Relaxed structures from a DFT study of PH3 adsorbed on AlN(10-10), with one NH2 on each top Al and one H on each top N

They can include metastable forms and reference structures, such as a clean host or a free molecule. Learned potentials proposed many of the starting structures, and made any amorphous part.

A slab (Al48H39N60P), relaxed in r2SCAN+rVV10 with the first 72 atoms held:
148
Lattice="10.556 0 0 -4.6852 8.7729 0 0 0 31" pbc="T T F"
H 1.182 0.505 5
H 3.92 1.971 5
H 6.657 3.428 5
H -1.161 4.895 5
H 1.577 6.352 5
H 4.315 7.818 5
H 2.739 0.37 5.476
H 5.476 1.83 5.475
H 8.215 3.294 5.476
H 0.396 4.754 5.475
H 3.135 6.218 5.476
H 5.872 7.679 5.476
N 1.778 0.233 5.77
N 4.515 1.695 5.77
N 7.253 3.156 5.771
N -0.566 4.62 5.77
N 2.173 6.081 5.771
N 4.91 7.544 5.77
H 8.093 1.277 6.665
H 0.274 2.738 6.665
H 3.012 4.201 6.665
H 5.75 5.662 6.665
H -2.068 7.125 6.665
H 0.67 8.586 6.665
Al 1.391 0.721 7.49
Al 4.128 2.183 7.49
Al 6.866 3.645 7.49
Al -0.952 5.107 7.49
Al 1.786 6.569 7.49
Al 4.524 8.031 7.49
N 8.298 0.921 7.607
N 0.48 2.384 7.607
N 3.218 3.846 7.607
N 5.955 5.308 7.607
N -1.863 6.77 7.607
N 0.875 8.232 7.607
N 3.023 0.95 8.423
N 5.761 2.412 8.423
N -2.057 3.875 8.423
N 0.681 5.337 8.423
N 3.418 6.799 8.423
N -4.4 8.261 8.423
Al 6.633 0.752 8.457
Al 9.371 2.214 8.457
Al 1.553 3.676 8.457
Al 4.29 5.138 8.457
Al 7.028 6.6 8.457
Al -0.79 8.062 8.457
Al 0.003 0.001 10.213
N 6.924 0.212 10.232
Al 2.741 1.463 10.213
N -0.894 1.674 10.232
Al 5.479 2.925 10.213
N 1.843 3.136 10.232
Al -2.339 4.387 10.213
N 4.581 4.598 10.232
Al 0.398 5.849 10.213
N -3.237 6.06 10.232
Al 3.136 7.311 10.213
N -0.499 7.522 10.232
Al 5.278 0.001 11.131
N 1.648 0.213 11.116
Al 8.016 1.463 11.131
N 4.386 1.676 11.116
Al 0.198 2.925 11.131
N 7.124 3.138 11.116
Al 2.936 4.387 11.131
N -0.695 4.6 11.116
Al 5.673 5.849 11.131
N 2.043 6.062 11.116
Al -2.145 7.311 11.131
N 4.781 7.524 11.116
Al 1.369 0.732 12.905
N 8.295 0.945 12.92
Al 4.107 2.194 12.905
N 0.477 2.406 12.92
Al 6.845 3.656 12.906
N 3.215 3.869 12.919
Al -0.973 5.118 12.906
N 5.952 5.331 12.92
Al 1.764 6.58 12.906
N -1.866 6.793 12.92
Al 4.502 8.042 12.905
N 0.872 8.255 12.92
Al 6.65 0.732 13.823
N 3.016 0.942 13.803
Al -1.168 2.194 13.822
N 5.753 2.405 13.804
Al 1.57 3.656 13.822
N -2.065 3.868 13.806
Al 4.307 5.118 13.822
N 0.672 5.329 13.805
Al -3.511 6.58 13.822
N 3.41 6.791 13.804
Al -0.773 8.042 13.822
N -4.408 8.253 13.803
Al 10.541 0.022 15.577
N 6.931 0.22 15.613
Al 2.724 1.483 15.577
N -0.888 1.682 15.611
Al 5.461 2.945 15.579
N 1.853 3.144 15.61
Al 8.2 4.406 15.582
N 4.589 4.605 15.611
Al 0.382 5.868 15.581
N -3.228 6.066 15.612
Al 3.118 7.332 15.579
N -0.491 7.529 15.612
N 1.651 0.191 16.422
N 4.389 1.652 16.428
N 7.126 3.115 16.43
N -0.689 4.575 16.434
N 2.047 6.039 16.429
N 4.784 7.503 16.425
Al 8.037 1.453 16.546
Al 0.222 2.909 16.545
Al 2.957 4.376 16.544
Al 5.692 5.84 16.543
Al -2.126 7.303 16.541
Al 0.613 8.763 16.545
H 1.441 0.549 17.363
H 4.18 2.011 17.368
H 6.915 3.475 17.37
H -0.893 4.931 17.377
H 1.842 6.392 17.372
H 4.581 7.858 17.369
N 8.423 0.967 18.266
N 0.628 2.398 18.253
N 3.346 3.884 18.262
N 6.075 5.354 18.263
N -1.746 6.827 18.268
N 0.996 8.273 18.267
H 1.594 2.532 18.535
H 9.382 1.102 18.569
H 4.304 4.026 18.562
H 7.03 5.517 18.563
H -0.784 6.98 18.556
H 1.961 8.398 18.558
H 7.821 1.221 19.037
H 0.048 2.663 19.038
H 2.744 4.136 19.035
H 5.473 5.616 19.032
H -2.339 7.126 19.031
H 0.409 8.565 19.037
H -1.96 3.829 19.531
H -0.289 4.846 20.197
P -1.588 4.558 20.691
H -1.154 3.388 21.377

A slab (Al48H39N60P), relaxed in r2SCAN+rVV10 with the first 72 atoms held:
148
Lattice="10.556 0 0 -4.6852 8.7729 0 0 0 31" pbc="T T F"
H 1.182 0.505 5
H 3.92 1.971 5
H 6.657 3.428 5
H -1.161 4.895 5
H 1.577 6.352 5
H 4.315 7.818 5
H 2.739 0.37 5.476
H 5.476 1.83 5.475
H 8.215 3.294 5.476
H 0.396 4.754 5.475
H 3.135 6.218 5.476
H 5.872 7.679 5.476
N 1.778 0.233 5.77
N 4.515 1.695 5.77
N 7.253 3.156 5.771
N -0.566 4.62 5.77
N 2.173 6.081 5.771
N 4.91 7.544 5.77
H 8.093 1.277 6.665
H 0.274 2.738 6.665
H 3.012 4.201 6.665
H 5.75 5.662 6.665
H -2.068 7.125 6.665
H 0.67 8.586 6.665
Al 1.391 0.721 7.49
Al 4.128 2.183 7.49
Al 6.866 3.645 7.49
Al -0.952 5.107 7.49
Al 1.786 6.569 7.49
Al 4.524 8.031 7.49
N 8.298 0.921 7.607
N 0.48 2.384 7.607
N 3.218 3.846 7.607
N 5.955 5.308 7.607
N -1.863 6.77 7.607
N 0.875 8.232 7.607
N 3.023 0.95 8.423
N 5.761 2.412 8.423
N -2.057 3.875 8.423
N 0.681 5.337 8.423
N 3.418 6.799 8.423
N -4.4 8.261 8.423
Al 6.633 0.752 8.457
Al 9.371 2.214 8.457
Al 1.553 3.676 8.457
Al 4.29 5.138 8.457
Al 7.028 6.6 8.457
Al -0.79 8.062 8.457
Al 0.003 0.001 10.213
N 6.924 0.212 10.232
Al 2.741 1.463 10.213
N -0.894 1.674 10.232
Al 5.479 2.925 10.213
N 1.843 3.136 10.232
Al -2.339 4.387 10.213
N 4.581 4.598 10.232
Al 0.398 5.849 10.213
N -3.237 6.06 10.232
Al 3.136 7.311 10.213
N -0.499 7.522 10.232
Al 5.278 0.001 11.131
N 1.648 0.213 11.116
Al 8.016 1.463 11.131
N 4.386 1.676 11.116
Al 0.198 2.925 11.131
N 7.124 3.138 11.116
Al 2.936 4.387 11.131
N -0.695 4.6 11.116
Al 5.673 5.849 11.131
N 2.043 6.062 11.116
Al -2.145 7.311 11.131
N 4.781 7.524 11.116
Al 1.369 0.732 12.906
N 8.295 0.944 12.92
Al 4.107 2.194 12.906
N 0.477 2.406 12.92
Al 6.844 3.656 12.905
N 3.215 3.869 12.92
Al -0.973 5.118 12.905
N 5.952 5.331 12.92
Al 1.764 6.58 12.905
N -1.866 6.793 12.92
Al 4.502 8.043 12.906
N 0.872 8.255 12.919
Al 6.65 0.732 13.822
N 3.014 0.943 13.805
Al -1.168 2.194 13.822
N 5.752 2.405 13.805
Al 1.57 3.656 13.822
N -2.066 3.867 13.803
Al 4.307 5.118 13.823
N 0.673 5.329 13.803
Al -3.511 6.581 13.822
N 3.41 6.791 13.805
Al -0.773 8.043 13.822
N -4.408 8.254 13.806
Al 10.543 0.02 15.582
N 6.932 0.219 15.611
Al 2.724 1.482 15.581
N -0.886 1.68 15.612
Al 5.461 2.946 15.579
N 1.852 3.142 15.612
Al 8.198 4.408 15.577
N 4.588 4.606 15.613
Al 0.381 5.87 15.577
N -3.23 6.068 15.612
Al 3.119 7.332 15.579
N -0.49 7.53 15.61
N 1.653 0.188 16.434
N 4.389 1.653 16.43
N 7.126 3.116 16.426
N -0.692 4.577 16.422
N 2.046 6.039 16.428
N 4.783 7.502 16.43
Al 8.035 1.454 16.543
Al 0.216 2.916 16.541
Al 2.955 4.376 16.545
Al 5.694 5.839 16.546
Al -2.121 7.296 16.546
Al 0.614 8.762 16.544
H 1.449 0.544 17.377
H 4.184 2.006 17.373
H 6.923 3.471 17.369
H -0.901 4.936 17.363
H 1.838 6.397 17.369
H 4.573 7.861 17.371
N 8.418 0.968 18.263
N 0.597 2.438 18.267
N 3.337 3.887 18.267
N 6.08 5.354 18.266
N -1.714 6.783 18.253
N 1.002 8.271 18.262
H -0.749 6.919 18.535
H 9.373 1.13 18.563
H 1.559 2.593 18.556
H 4.301 4.013 18.559
H 7.039 5.488 18.569
H 1.962 8.412 18.562
H 7.815 1.231 19.032
H 0.004 2.738 19.03
H 2.75 4.179 19.037
H 5.478 5.609 19.038
H -2.296 7.048 19.037
H 0.401 8.524 19.035
H -4.317 8.19 19.527
H 2.038 0.433 20.196
P 0.736 0.152 20.685
H -3.521 7.758 21.38

A slab (Al48H39N60P), relaxed in r2SCAN+rVV10 with the first 72 atoms held:
148
Lattice="10.556 0 0 -4.6852 8.7729 0 0 0 31" pbc="T T F"
H 1.182 0.505 5
H 3.92 1.971 5
H 6.657 3.428 5
H -1.161 4.895 5
H 1.577 6.352 5
H 4.315 7.818 5
H 2.739 0.37 5.476
H 5.476 1.83 5.475
H 8.215 3.294 5.476
H 0.396 4.754 5.475
H 3.135 6.218 5.476
H 5.872 7.679 5.476
N 1.778 0.233 5.77
N 4.515 1.695 5.77
N 7.253 3.156 5.771
N -0.566 4.62 5.77
N 2.173 6.081 5.771
N 4.91 7.544 5.77
H 8.093 1.277 6.665
H 0.274 2.738 6.665
H 3.012 4.201 6.665
H 5.75 5.662 6.665
H -2.068 7.125 6.665
H 0.67 8.586 6.665
Al 1.391 0.721 7.49
Al 4.128 2.183 7.49
Al 6.866 3.645 7.49
Al -0.952 5.107 7.49
Al 1.786 6.569 7.49
Al 4.524 8.031 7.49
N 8.298 0.921 7.607
N 0.48 2.384 7.607
N 3.218 3.846 7.607
N 5.955 5.308 7.607
N -1.863 6.77 7.607
N 0.875 8.232 7.607
N 3.023 0.95 8.423
N 5.761 2.412 8.423
N -2.057 3.875 8.423
N 0.681 5.337 8.423
N 3.418 6.799 8.423
N -4.4 8.261 8.423
Al 6.633 0.752 8.457
Al 9.371 2.214 8.457
Al 1.553 3.676 8.457
Al 4.29 5.138 8.457
Al 7.028 6.6 8.457
Al -0.79 8.062 8.457
Al 0.003 0.001 10.213
N 6.924 0.212 10.232
Al 2.741 1.463 10.213
N -0.894 1.674 10.232
Al 5.479 2.925 10.213
N 1.843 3.136 10.232
Al -2.339 4.387 10.213
N 4.581 4.598 10.232
Al 0.398 5.849 10.213
N -3.237 6.06 10.232
Al 3.136 7.311 10.213
N -0.499 7.522 10.232
Al 5.278 0.001 11.131
N 1.648 0.213 11.116
Al 8.016 1.463 11.131
N 4.386 1.676 11.116
Al 0.198 2.925 11.131
N 7.124 3.138 11.116
Al 2.936 4.387 11.131
N -0.695 4.6 11.116
Al 5.673 5.849 11.131
N 2.043 6.062 11.116
Al -2.145 7.311 11.131
N 4.781 7.524 11.116
Al 1.369 0.732 12.906
N 8.295 0.944 12.92
Al 4.106 2.194 12.906
N 0.477 2.406 12.92
Al 6.844 3.656 12.905
N 3.215 3.869 12.92
Al -0.973 5.118 12.905
N 5.952 5.331 12.92
Al 1.765 6.58 12.905
N -1.866 6.793 12.919
Al 4.503 8.043 12.906
N 0.872 8.255 12.918
Al 6.649 0.732 13.821
N 3.014 0.942 13.806
Al -1.168 2.194 13.822
N 5.752 2.405 13.803
Al 1.57 3.655 13.823
N -2.065 3.867 13.802
Al 4.307 5.119 13.823
N 0.673 5.328 13.803
Al -3.511 6.581 13.822
N 3.411 6.792 13.805
Al -0.773 8.043 13.82
N -4.408 8.254 13.807
Al 10.543 0.02 15.583
N 6.932 0.218 15.61
Al 2.724 1.481 15.582
N -0.886 1.681 15.612
Al 5.46 2.946 15.578
N 1.851 3.141 15.613
Al 8.199 4.41 15.575
N 4.588 4.606 15.614
Al 0.382 5.869 15.577
N -3.23 6.069 15.611
Al 3.119 7.331 15.58
N -0.488 7.53 15.607
N 1.653 0.188 16.436
N 4.39 1.651 16.428
N 7.125 3.119 16.42
N -0.693 4.577 16.425
N 2.047 6.037 16.428
N 4.784 7.502 16.432
Al 8.031 1.457 16.535
Al 0.217 2.916 16.544
Al 2.955 4.375 16.546
Al 5.695 5.838 16.548
Al -2.118 7.296 16.543
Al 0.615 8.761 16.544
H 1.452 0.526 17.386
H 4.184 2.003 17.372
H 6.923 3.478 17.363
H -0.906 4.934 17.366
H 1.838 6.401 17.368
H 4.58 7.86 17.373
N 8.412 0.988 18.262
N 0.578 2.439 18.278
N 3.337 3.879 18.265
N 6.088 5.346 18.266
N -1.719 6.79 18.253
N 1.011 8.267 18.26
H 9.366 1.192 18.545
H -0.746 6.895 18.52
H 1.547 2.538 18.566
H 4.298 3.996 18.566
H 7.039 5.529 18.575
H 1.965 8.425 18.565
H 7.805 1.268 19.023
H 0.006 2.795 19.033
H 2.741 4.149 19.037
H 5.467 5.565 19.032
H -2.274 7.138 19.026
H 0.399 8.497 19.031
H 5.121 8.209 19.881
P -4.207 8.261 20.588
H 0.106 0.641 21.328
H 5.908 7.365 21.599

A slab (Al48H39N60P), relaxed in r2SCAN+rVV10 with the first 72 atoms held:
148
Lattice="10.556 0 0 -4.6852 8.7729 0 0 0 31" pbc="T T F"
H 1.182 0.505 5
H 3.92 1.971 5
H 6.657 3.428 5
H -1.161 4.895 5
H 1.577 6.352 5
H 4.315 7.818 5
H 2.739 0.37 5.476
H 5.476 1.83 5.475
H 8.215 3.294 5.476
H 0.396 4.754 5.475
H 3.135 6.218 5.476
H 5.872 7.679 5.476
N 1.778 0.233 5.77
N 4.515 1.695 5.77
N 7.253 3.156 5.771
N -0.566 4.62 5.77
N 2.173 6.081 5.771
N 4.91 7.544 5.77
H 8.093 1.277 6.665
H 0.274 2.738 6.665
H 3.012 4.201 6.665
H 5.75 5.662 6.665
H -2.068 7.125 6.665
H 0.67 8.586 6.665
Al 1.391 0.721 7.49
Al 4.128 2.183 7.49
Al 6.866 3.645 7.49
Al -0.952 5.107 7.49
Al 1.786 6.569 7.49
Al 4.524 8.031 7.49
N 8.298 0.921 7.607
N 0.48 2.384 7.607
N 3.218 3.846 7.607
N 5.955 5.308 7.607
N -1.863 6.77 7.607
N 0.875 8.232 7.607
N 3.023 0.95 8.423
N 5.761 2.412 8.423
N -2.057 3.875 8.423
N 0.681 5.337 8.423
N 3.418 6.799 8.423
N -4.4 8.261 8.423
Al 6.633 0.752 8.457
Al 9.371 2.214 8.457
Al 1.553 3.676 8.457
Al 4.29 5.138 8.457
Al 7.028 6.6 8.457
Al -0.79 8.062 8.457
Al 0.003 0.001 10.213
N 6.924 0.212 10.232
Al 2.741 1.463 10.213
N -0.894 1.674 10.232
Al 5.479 2.925 10.213
N 1.843 3.136 10.232
Al -2.339 4.387 10.213
N 4.581 4.598 10.232
Al 0.398 5.849 10.213
N -3.237 6.06 10.232
Al 3.136 7.311 10.213
N -0.499 7.522 10.232
Al 5.278 0.001 11.131
N 1.648 0.213 11.116
Al 8.016 1.463 11.131
N 4.386 1.676 11.116
Al 0.198 2.925 11.131
N 7.124 3.138 11.116
Al 2.936 4.387 11.131
N -0.695 4.6 11.116
Al 5.673 5.849 11.131
N 2.043 6.062 11.116
Al -2.145 7.311 11.131
N 4.781 7.524 11.116
Al 1.369 0.731 12.906
N 8.295 0.944 12.92
Al 4.106 2.193 12.905
N 0.477 2.406 12.919
Al 6.845 3.656 12.905
N 3.214 3.869 12.919
Al -0.973 5.119 12.905
N 5.952 5.331 12.92
Al 1.765 6.58 12.906
N -1.866 6.793 12.92
Al 4.502 8.043 12.906
N 0.872 8.255 12.92
Al 6.65 0.731 13.822
N 3.015 0.942 13.805
Al -1.168 2.194 13.822
N 5.752 2.403 13.802
Al 1.569 3.656 13.822
N -2.064 3.867 13.802
Al 4.307 5.119 13.821
N 0.673 5.33 13.805
Al -3.511 6.582 13.822
N 3.411 6.792 13.807
Al -0.773 8.043 13.823
N -4.409 8.254 13.807
Al 10.541 0.019 15.584
N 6.934 0.216 15.612
Al 2.724 1.483 15.579
N -0.886 1.68 15.612
Al 5.46 2.946 15.575
N 1.851 3.143 15.611
Al 8.199 4.41 15.575
N 4.587 4.605 15.61
Al 0.382 5.87 15.58
N -3.228 6.071 15.611
Al 3.122 7.329 15.584
N -0.49 7.531 15.614
N 1.651 0.192 16.432
N 4.389 1.653 16.427
N 7.125 3.117 16.414
N -0.693 4.578 16.427
N 2.046 6.038 16.432
N 4.787 7.497 16.439
Al 8.032 1.458 16.537
Al 0.217 2.916 16.543
Al 2.956 4.375 16.545
Al 5.696 5.831 16.546
Al -2.124 7.301 16.546
Al 0.616 8.763 16.547
H 1.449 0.547 17.375
H 4.183 2.006 17.37
H 6.916 3.476 17.355
H -0.901 4.934 17.369
H 1.841 6.393 17.375
H 4.58 7.851 17.382
N 6.1 5.298 18.249
N 8.413 1.004 18.267
N 0.599 2.437 18.269
N 3.335 3.877 18.264
N -1.738 6.812 18.266
N 1.002 8.278 18.267
H 9.362 1.216 18.558
H 1.567 2.562 18.551
H 4.301 3.985 18.556
H 7.053 5.461 18.556
H -0.777 6.954 18.561
H 1.964 8.393 18.57
H 7.793 1.27 19.02
H 0.023 2.756 19.037
H 2.754 4.182 19.034
H 5.485 5.519 19.021
H -2.334 7.077 19.039
H 0.407 8.548 19.038
H -4.429 8.414 19.534
P 5.247 7.814 20.47
H 9.715 0.26 21.166
H 6.308 7.424 21.337
